We ran rev-vdW-DF2 on a sheet of Ga2SeS in R3m (2 layers) (remark: doubtful) and found that its EA is 4.12 eV.
When a (110)-oriented CuAu-type NaBi surface (4.9 Å thick) is calculated with PBE, the surface formation energy is 0.23 J m-2.